Simulation summary

MgO (magnesium oxide), Li_Mg-H_i, charge 0, atom: O with 1 H at 0.98 Å, 5 Mg at 2.14 to 2.24 Å and 1 Li at 2.48 Å, 1.0 Å from the defect by PBEsol ΔSCF on r²SCAN geometries (remark: such values missed their lab check) => O 1s core-level shift relative to the perfect crystal 2.38 eV
amorphous In-Ga-Zn oxide (In:Ga:Zn = 1:3:6), O atom (neighbours Ga at 1.82 Å (which has 4 O), Zn at 1.91 Å (4 O), In at 2.08 Å (4 O); 3.29 Å from the defect) at an O vacancy holding two H (charge 0; as two H on metals; the missing O was bonded to 4 Zn; nearest metals Zn at 1.8 Å, Zn at 2.1 Å, Zn at 2.4 Å, Zn at 2.8 Å and Ga at 3.4 Å) by HSE06 ΔSCF on r²SCAN geometries (remark: not checked against measurements; a learned potential made the glass) => O 1s core-level shift (CLS) from the mean O binding energy in the pristine film 0.52 eV
amorphous Al2O3/amorphous SiO2 heterostructure, O atom (bonded to 1 H at 1.01 Å and 2 Al at 1.75 to 1.85 Å; bonded to the added H; 2.3 Å into the amorphous Al2O3 from the interface) at an O vacancy with added 2 H (charge +4; 2.0 Å into the amorphous Al2O3 from the interface) in a stack by HSE06 ΔSCF (remark: atoms' shifts narrowly missed their lab check; one small model of the interface; includes a wider rearrangement of the stack; an unsure alignment; atoms move off their sites; the passivant doesn't stay bonded at the defect) => O 1s chemical shift from the average binding energy in the bulk-like region of the amorphous Al2O3 in the absence of the defect 3.43 eV
hydroxylated (001) surface of monoclinic HfO2 with 7.6 bridging OH groups per nm², O atom (bonded to H and C; donating an H bond to O) of intact adsorbed acetic acid, coverage 0.95 per nm² by HSE06 ΔSCF on r²SCAN+rVV10 geometries (remark: not checked against measurements; at best metastable, as a reacted form is lower) => XPS chemical shift of O 1s vs. O bonded to H and C in the free AcOH molecule -1.15 eV
non-crystalline In-Ga oxide of metal composition In:Ga = 3:1, O atom (neighbours Ga at 1.87 Å (which has 5 O), In at 2.17 Å (5 O), In at 2.21 Å (6 O), In at 2.30 Å (5 O); 2.55 Å from the defect) at an O vacancy holding two H (charge 0; as two H on metals; the missing O was bonded to 3 In and 1 Ga; nearest metals In at 2.1 Å, Ga at 2.2 Å, In at 2.3 Å, In at 2.4 Å and In at 3.3 Å) by LAK ΔSCF on r²SCAN geometries (remark: not checked against measurements; a learned potential made the glass) => O 1s core-level shift (CLS) from the mean O binding energy in the pristine film -0.17 eV
amorphous Ga-Zn oxide (Ga:Zn = 1:5), O atom (of those within 4 Å) whose 1s level changes most at interstitial H (charge -1) by LAK ΔSCF on r²SCAN geometries (remark: not checked against measurements; a learned potential made the glass; without the cell's charged background, about 0.2 eV higher per unit of positive charge; some sites include a lasting rearrangement of the glass; most sites probably have a lower form) => mean shift in O 1s core-electron binding energy (ΔCEBE) across 27 sites, measured from the oxygen average in the defect-free film -0.34 eV, O 1s binding energy minus its mean over O atoms in the defect-free film, lowest of 27 sites -1.03 eV, O 1s chemical shift with respect to the average O 1s binding energy in the defect-free film, highest of 27 sites 0.72 eV, relative O 1s binding energy (O mean in the defect-free film set to zero), mean across the 7 sites with 1 Ga + 3 Zn coordination 0.11 eV, mean O 1s core-level binding-energy shift over the 6 sites bonded to 3 Zn (relative to the O mean in the defect-free film) -0.79 eV, mean O 1s core-level binding-energy shift over the 9 sites bonded to 4 Zn (relative to the O mean in the defect-free film) -0.49 eV
CaF2 (calcium fluoride) in Fm-3m, La_Ca-O_F, charge 0, atom: O with 1 La at 2.17 Å, 3 Ca at 2.31 Å and 3 F at 2.81 to 2.82 Å, part of the defect by HSE06 ΔSCF on r²SCAN geometries (remark: such values missed their lab check) => O 1s binding energy minus that of oxygen substituting for fluorine in charge state -1 1.42 eV
p(2×2)-O/Ir(111) (0.25 ML, fcc hollow), O atom (bonded to N) of intact adsorbed Co(CO)3(NO), coverage 0.98 per nm² by PBEsol ΔSCF on r²SCAN+rVV10 geometries (remark: not checked against measurements; partly dissociated, with a bond stretched by over 18%; at best metastable, as a reacted form is lower) => O 1s BE shift (after adding the work function of the surface without adsorbates, reference: O attached to N in Co(CO)3(NO) vapor) -3.43 eV